| Compound | System | Method | Remark | Lower bound of log10 of the oxidized-TiN-to-SiO<sub>2</sub> uptake-rate ratio at 350 °C | Upper limit of the base-10 logarithm of the uptake rate on oxidised TiN relative to SiO<sub>2</sub> at 350 °C |
|---|---|---|---|---|---|
| TiN(111), with a full layer of O in the places of the next N, and H on one O in three versus amorphous SiO2 with 4.1 OH per nm² | initial uptake of tricarbonyl(trimethylenemethane)ruthenium after the inhibitor butylphosphonic acid (100 Pa; a full layer wherever it stays), precursor at 10 Pa | transition-state theory on rev-vdW-DF2//r2SCAN+rVV10 (no better than guessing on published processes) | this method missed its lab check on sticking probabilities; first steps on ideal surfaces, not a film's selectivity; one patch of a glass that a learned potential made; the limits are for a further step that takes 1 s or no time; the reference surface relaxed to a lower form; the slab has a lower form; this approach missed its lab check on selectivity; uptake on SiO2 may be too high; uptake on oxidised TiN is rough | 2.5 | 4.7 |